First-principles data

alpha-arsenic(II) sulfide, (11-1) slab by r2SCAN+rVV10 -> surface energy 0.16 J/m²